Computed values

transition-state theory on optB88-vdW//r2SCAN+rVV10 gives the reaction O-H* + Hf(MeCp)2Me(OMe) → O-Hf(MeCp)2Me* + MeOH (Hf(MeCp)2Me(OMe) = methoxo(methyl)bis(methylcyclopentadienyl)hafnium) on native oxide of tungsten, modeled as amorphous WO3 with 4.1 OH per nm² (1.46 nm² cell, gas at 10 Pa) (remark: r2SCAN+rVV10 missed its lab check on sticking probabilities; an upper limit; no saddle was found; one patch of a glass that a learned potential made) a log10 of the reactive sticking coefficient at 250 °C of 0.0.

RPBE//rev-vdW-DF2 predicts that surface decomposition of CH3CNCH3* to CH3NCCH2* + H* on the Al termination of RuAl(100) has a reaction barrier measured from the adsorbed reactant of 1.54 eV.